crystal & system & theory & remark & initial-state chemical shift of the O 1s binding energy from its mean in the defect-free film [eV] & initial-state O 1s core-level shift (CLS) from the same atom's binding energy in the pristine structure [eV] \\
\hline
InGaZnO₄ (amorphous) & O atom (bonded to 1 Ga and 2 Zn; to 1 Ga and 3 Zn without the defect; 2.69 Å from the defect) at an O vacancy holding two H (charge +2; as one H on metal and a hydroxyl; the missing O was bonded to 1 In, 1 Ga and 1 Zn; nearest metals Ga at 1.8 Å, In at 2.4 Å, Zn at 2.5 Å, Zn at 3.0 Å and Ga at 3.6 Å) & r²SCAN & not checked against measurements; a learned potential made the glass; without the cell's charged background, about 0.2 eV higher per unit of positive charge; with the core hole its sign may differ & 0.14 & -0.12 \\